Simulation summary

Within PBEsol, ordered Hf0.5Ti1.5N (Imma, no. 74) (remark: without LO-TO splitting) is found to have a highest optical phonon frequency at Γ of 644 cm^-1.
Within LDA, SnGeSi2O8 (P2/m, no. 10) is found to have a mean atomic volume of 9.1 Å³/atom.
Within HSE06, AlTe (Fm-3m) (-0.75% uniaxial strain along [001]) is found to have a mean atomic volume of 24.4 Å³/atom.
Within HSE06, Zn3Hg4CdTe8 (R3m, no. 160) is found to have a heat of formation of -0.43 eV atom⁻¹.